## 3C-SiC in F$\bar{4}$3m, no. 216, zirconium substitutional on silicon (ZrSi), neutral defects at 1e20 cm⁻³
HSE06 (partly with r2SCAN force constants) + T-matrix and Boltzmann transport results
remark: the same calculation in r2SCAN missed its lab check; from a small supercell, whose images affect the defect strongly
average phonon-defect scattering rate at 2 THz due to the mass difference only: 0.40 ns⁻¹
average phonon-defect scattering rate at 3 THz due to the mass difference only: 2.8 ns⁻¹
average phonon-defect scattering rate at 4 THz due to the mass difference only: 15 ns⁻¹
average phonon-defect scattering rate at 6 THz due to the mass difference only: 280 ns⁻¹
average phonon-defect scattering rate at 8 THz due to the mass difference only: 100 ns⁻¹
average phonon-defect scattering rate at 12 THz due to the mass difference only: 55 ns⁻¹

## non-crystalline Al$_2$O$_3$ with 7.2 surface OH groups per square nanometer, tetrakis(dimethylamido)hafnium adsorbed on a full inhibitor layer of butylphosphonic acid (bound by BuPO3H2 + OH* → PC4H10O3* + H2O; 5.4 per nm²), supercell area of 1.11 nm²
HSE06-D3(BJ)//r2SCAN+rVV10 results
remark: not checked against measurements; one patch of a glass that a learned potential made; the reference layer relaxed to a lower form; the slab has a lower form
energy change on adsorption of the intact molecule (negative if bound): -0.66 eV

## bond scission of adsorbed SiI$_2$OCH$_3$ that gives CH$_3$O* and SiI$_2$* on the Si-terminated (10$\bar{1}$2) surface of TaSi$_2$
harmonic transition-state theory on optB88-vdW//rev-vdW-DF2 results
remark: the same calculation in rev-vdW-DF2 missed its lab check on barriers
lg(k$_{fwd}$/s⁻¹) at 200 °C: 10.3
lg(k$_{fwd}$/s⁻¹) at 300 °C: 10.7
lg(k$_{fwd}$/s⁻¹) at 400 °C: 11.0
log10 k$_b$ (s⁻¹ per site, unit coverages) at 300 °C: 11.1

## amorphous Ga-Zn-O with Ga:Zn = 2:1, Ga atom (bonded to 4 O; 3.69 Å from the defect) at an O vacancy holding one H (charge +1; as H on metal; the missing O was bonded to 3 Ga; nearest metals Ga at 1.8 Å, Ga at 2.0 Å, Ga at 2.3 Å, Zn at 3.2 Å and Ga at 3.3 Å)
r2SCAN results
remark: not checked against measurements; a learned potential made the glass; without the cell's charged background, about 0.2 eV higher per unit of positive charge; with the core hole its sign may differ
ΔE$_B$(Ga 1s, initial state) with respect to the pristine-film Ga average: -0.15 eV
initial-state contribution to the Ga 1s binding energy shift, referenced to the same atom with no defect present: 0.04 eV

## am-InGaZnO$_4$, O atom (bonded to 1 In and 2 Ga at 1.88 to 2.21 Å), quenched sample no. 2, free of defects
LAK on r2SCAN geometries results
remark: such values missed their lab check; a learned potential made the glass
¹⁷O quadrupolar coupling constant C_Q: 3.12 MHz

## amorphous Si$_3$N$_4$ with surface densities of 4.3 NH$_2$ and 4.3 NH per nm², reaction N-H* + Hf(OiPr)4 → N-Hf(OiPr)3* + iPrOH (Hf(OiPr)4 = tetraisopropoxohafnium) at a full inhibitor layer of acetic acid (bound by AcOH + NH2* → C2H3O2* + NH3; 4.3 per nm²), supercell area of 1.16 nm²
ωB97M-V//r2SCAN+rVV10 results
remark: not checked against measurements; its edge-sharing tetrahedra may be unusually reactive; one patch of a glass that a learned potential made; the slab has a lower form
transition-state energy relative to the separated reactants: 0.35 eV
ΔE$_{TS}$, inhibited minus uninhibited surface, each at its best site: 1.57 eV
reaction energy from the separated reactants to the adsorbed products: -0.21 eV
E(separated products) − E(separated reactants): 0.00 eV

## gas-phase dissociative electron attachment e⁻ + Si(OH)(OMe)2 → Si(OH)(OMe) + OCH3⁻
B2GP-PLYP-D3(BJ)//ωB97X-D3(BJ) results
remark: not checked against measurements
thermochemical threshold E$_{th}$(0 K): 1.36 eV

## one oxygen atom incorporated substitutionally on the titanium sublattice 4.5 Å beneath the C49-TiSi$_2$(021) surface terminated by silicon, axes a < c < b, O relaxes off the site
rev-vdW-DF2 results
remark: this method missed its lab check on pure metals; the real surface would probably be partly covered by its own adatoms
formation energy of substitutional O on the Ti site relative to H$_2$O(g) − H$_2$(g) and Ti(s): 3.30 eV

## CH$_4$ surface species on an Al$_3$Ti(110) slab with aluminum termination
optB88-vdW//rev-vdW-DF2 results
remark: the same calculation in rev-vdW-DF2 missed its lab check on binding energies
ΔG$_{ads}$ (harmonic approximation, 200 °C, 10 Pa): 0.65 eV
ΔG$_{ads}$ (harmonic approximation, 300 °C, 10 Pa): 0.80 eV
ΔG$_{ads}$ (harmonic approximation, 400 °C, 10 Pa): 0.95 eV

## neutral Sr atom interacting with a neutral Cs atom in vacuum, different orbitals for different spins, lowest state found
scalar-relativistic Hartree-Fock results
remark: unlike r2SCAN's
excess of α over β electrons at an interatomic distance of 1.2 Å: 5
excess of α over β electrons at an interatomic distance of 1.3 Å: 5

## amorphous InGaZnO_x (In/Ga/Zn molar ratio 1/4/1), H atom (neighbours Ga at 1.59 Å (which has 3 O), Ga at 1.92 Å (5 O); nearest O at 2.46 and 2.57 Å) at an O vacancy holding one H (charge 0; as H on metal; the missing O was bonded to 1 In and 3 Ga; nearest metals Ga at 1.8 Å, Ga at 2.0 Å, Ga at 2.4 Å, In at 2.5 Å and Ga at 3.3 Å)
HSE06 on r2SCAN geometries results
remark: not checked against measurements; a learned potential made the glass; this form is never the stable one in HSE06
¹H a$_{iso}$: 0.9 MHz
principal hyperfine parameter A$_{ii}$ of ¹H (smallest in magnitude): 0.0 MHz
principal hyperfine parameter A$_{ii}$ of ¹H (second largest in magnitude): 0.3 MHz
largest-magnitude principal value of the ¹H hyperfine tensor: 2.5 MHz

## reaction BH$_2$I⁺(g) → BH$_2$(g) + I⁺(g)
ωB97M-V//ωB97X-D3(BJ) results
remark: not checked against measurements
D(0 K): 4.23 eV